Formula & Symmetry & System & Functional & Remark & Lowest plasmon excitation energy (polarization-averaged or polarized along the best-conducting direction) [eV] \\
\hline
hexagonal BaMg$_3$Cd$_2$ & P6/mmm & - & r²SCAN, for the best-conducting or the mean polarisation & - & 8.72 \\
TiPd3In2 & P-3m1 & - & r²SCAN, for the best-conducting or the mean polarisation & above a zero of ε1 at 0.47 eV that is too damped to count & 12.13 \\
orthorhombic Na$_2$LiAu & Cmme & - & r²SCAN, for the best-conducting or the mean polarisation & - & 7.26 \\
As$_2$CuSc & P4/nmm, tetragonal & - & r²SCAN+rVV10, for the best-conducting or the mean polarisation & - & 18.13 \\
ThAl2 & P63/mmc & - & r²SCAN, for the best-conducting or the mean polarisation & - & 14.59 \\
tetragonal RbCdIn$_7$ & P4/mmm & - & r²SCAN+rVV10, for the best-conducting or the mean polarisation & - & 10.38 \\
rhombohedral Li$_{12}$Zn$_3$Al$_3$Sn$_2$ & R3m & - & r²SCAN, for the best-conducting or the mean polarisation & above a zero of ε1 at 1.88 eV that is too damped to count & 12.52 \\
orthorhombic YNiSi$_3$ & Cmmm & - & r²SCAN, for the best-conducting or the mean polarisation & above a zero of ε1 at 1.17 eV that is too damped to count & 17.36 \\
orthorhombic LuIrAl & Pnma & - & r²SCAN, for the best-conducting or the mean polarisation & - & 16.78 \\
cubic Nb$_6$PtAl & Pm-3 & - & r²SCAN, for the best-conducting or the mean polarisation & - & 21.07 \\
Nb6PdSn & Pm-3 & wavelength: 633, thickness: 10 & r²SCAN, for the best-conducting or the mean polarisation & - & 20.91 \\
Li2CuGe & Fm-3m & - & r²SCAN, for the best-conducting or the mean polarisation & above a zero of ε1 at 2.26 eV that is too damped to count & 13.91 \\